{"formula": "TiW4", "sg": "I4/m, #87", "xc": "r2SCAN", "formation energy from the elements [eV/atom]": -0.06}
{"formula": "MoPd2", "sg": "Immm", "xc": "r2SCAN", "formation energy from the elements [eV/atom]": -0.08}
{"formula": "Fe2Ag3B", "sg": "P21/m, #11", "xc": "r2SCAN", "formation energy from the elements [eV/atom]": 0.05}
{"formula": "Pd2ZrTe4", "sg": "P3m1, #156", "xc": "vdW-DF-cx", "formation energy from the elements [eV/atom]": -0.52}
{"formula": "Sr24UW7N32", "sg": "P1, #1", "case": "spin polarization neglected", "xc": "r²SCANh", "formation energy from the elements [eV/atom]": -1.12}
{"formula": "Lu2Si2O7 (lutetium pyrosilicate)", "sg": "C2/m, #12", "xc": "r²SCAN+rVV10", "formation energy from the elements [eV/atom]": -3.52}
{"formula": "Li2TbYTe4", "sg": "C2/m, #12", "xc": "r²SCAN+rVV10", "formation energy from the elements [eV/atom]": -1.48}
{"formula": "SrBiSbO6", "sg": "P312", "xc": "HSE06", "formation energy from the elements [eV/atom]": -1.61}
{"formula": "ScInSe2", "sg": "P63/mmc, #194", "xc": "r²SCAN+rVV10", "formation energy from the elements [eV/atom]": -1.37}
{"formula": "Ca3MnN3", "sg": "P63/m, #176", "xc": "r2SCAN", "formation energy from the elements [eV/atom]": -1.02}
{"formula": "TiTa4C5", "sg": "I4/m, #87", "xc": "r2SCAN", "formation energy from the elements [eV/atom]": -0.79}
{"formula": "Sc4Se3SCl4", "sg": "P3m1, #156", "xc": "r²SCAN+D4", "formation energy from the elements [eV/atom]": -2.18}